| Formula | Space group | experiment | Functional | Result |
|---|---|---|---|---|
| Cs4SnF3 | I-43m | - | r2SCAN | ρ 4.48 g/cm^3; energy relative to competing phases 51 meV/atom; atomization energy per atom 3.27 eV per atom |
| YMn7Co16Al8 | Fm-3m | - | r2SCAN | ρ 7.05 g/cm^3; energy relative to competing phases 60 meV/atom; atomization energy per atom 4.40 eV per atom; density of states at the Fermi level 0.35 per eV per atom |
| SrAg4Bi3MnCr15O56 | P1 | - | r2SCAN | ρ 4.06 g/cm^3; energy relative to competing phases 23 meV/atom; atomization energy per atom 4.56 eV per atom |
| Y2O2Se | P-3m1 | - | r2SCAN | ρ 5.54 g/cm^3; energy relative to competing phases -87 meV/atom; atomization energy per atom 6.71 eV per atom |
| K3Cu3P2 | R-3m | - | r2SCAN | ρ 3.32 g/cm^3; energy relative to competing phases -39 meV/atom; atomization energy per atom 3.04 eV per atom |
| KCa2Y2Os6Si6 | I4/mmm | - | r2SCAN | ρ 7.48 g/cm^3; atomization energy per atom 5.91 eV per atom; density of states at the Fermi level 0.478 per eV per atom |
| ordered In0.5Al0.5Se0.4375S0.5625 | P-1 | - | r2SCAN | ρ 3.77 g/cm^3; energy relative to competing phases 59 meV/atom; atomization energy per atom 3.76 eV per atom |
| CaPbCdF6 | P3m1 | - | r2SCAN+rVV10 | ρ 6.09 g/cm^3; energy relative to competing phases 27 meV/atom; atomization energy per atom 4.44 eV per atom |
| Fe3Pt | Pm-3n | - | r2SCAN | ρ 11.42 g/cm^3; energy relative to competing phases -2 meV/atom; atomization energy per atom 5.13 eV per atom; density of states at the Fermi level 0.51 per eV per atom |
| Bi14GeTcAs8S12 | P3m1 | - | r2SCAN+rVV10 | ρ 7.31 g/cm^3; energy relative to competing phases 112 meV/atom; atomization energy per atom 3.18 eV per atom |
| VCuSi | P4/nmm | - | r2SCAN | ρ 6.30 g/cm^3; atomization energy per atom 4.73 eV per atom; density of states at the Fermi level 0.192 per eV per atom |
| MgTl2SiP4 | I-42m | - | r2SCAN | ρ 5.06 g/cm^3; energy relative to competing phases 112 meV/atom; atomization energy per atom 3.19 eV per atom |
| Au4AlO2 | R-3m | - | r2SCAN | ρ 14.51 g/cm^3; energy relative to competing phases 35 meV/atom; atomization energy per atom 4.44 eV per atom; density of states at the Fermi level 0.14 per eV per atom |
| Sr15LaTa7TcO24N8 | P1 | - | r2SCANh | ρ 6.73 g/cm^3; energy relative to competing phases 56 meV/atom |
| alpha-Ca | - | density 1.55 g/cm³ (α, 300 K), cohesive energy 42.1 kcal/mol (0 K) | r2SCAN+rVV10 | ρ 1.56 g/cm^3; atomization energy per atom 2.21 eV per atom; density of states at the Fermi level 1.244 per eV per atom |
| NiZnAs | Pnma | - | r2SCAN | ρ 7.60 g/cm^3; energy relative to competing phases 85 meV/atom; atomization energy per atom 3.18 eV per atom; density of states at the Fermi level 0.44 per eV per atom |
| Li3BiO4 | P42/mnm | - | r2SCAN+rVV10 | ρ 6.15 g/cm^3; energy relative to competing phases -45 meV/atom; atomization energy per atom 4.07 eV per atom |
| As6O4Se5 | Pmn2_1 | - | r2SCAN+rVV10 | ρ 4.35 g/cm^3; energy relative to competing phases 54 meV/atom; atomization energy per atom 3.48 eV per atom |
| CsNi4Ge3 | P4/mmm | - | r2SCAN+rVV10 | ρ 6.63 g/cm^3; energy relative to competing phases 168 meV/atom; atomization energy per atom 4.20 eV per atom; density of states at the Fermi level 0.50 per eV per atom |
| Pd8S | R-3m | - | r2SCAN | ρ 10.28 g/cm^3; energy relative to competing phases 82 meV/atom; atomization energy per atom 4.00 eV per atom; density of states at the Fermi level 1.01 per eV per atom |
| ThFe2Ga2C | P4/mmm | - | r2SCAN | ρ 9.18 g/cm^3; energy relative to competing phases 111 meV/atom; atomization energy per atom 5.02 eV per atom; density of states at the Fermi level 0.33 per eV per atom |
| BiAlO3 | I4/m | BiAlO3 (perovskite, R3c): density 8.201 g/cm³ (from unit-cell volume) | r2SCAN+rVV10 | ρ 7.56 g/cm^3; energy relative to competing phases 21 meV/atom; atomization energy per atom 5.32 eV per atom |
| Tl4Y7UCl28 | P1 | - | r2SCAN+rVV10 | ρ 4.10 g/cm^3; energy relative to competing phases 9 meV/atom; atomization energy per atom 4.45 eV per atom |
| Ba2AcZr3AsO8 | Pmma | - | r2SCAN | ρ 6.52 g/cm^3; energy relative to competing phases 57 meV/atom; atomization energy per atom 6.66 eV per atom |